## Mn3In in P-6m2
r²SCAN results
electronic density of states near the Fermi level (within about 0.4 eV): 0.768 states/eV per atom
spin polarization around the Fermi energy: 3.27 %
maximum atom-resolved spin moment: 3.412 μB